DFT results

When BaIrZn2Al in No. 123 is calculated with DFT-r2SCAN, the unscreened Drude plasma energy is 3.06 eV, the minimum unscreened ħω_p over polarizations is 2.89 eV, the lowest-energy plasmon is 12.11 eV, the solar energy absorption of an opaque layer is 63 %, the fraction of daylight transmitted by a 10-nm-thick film is 33 % and the energy width ΔE of the hyperbolic window is 0.00 eV.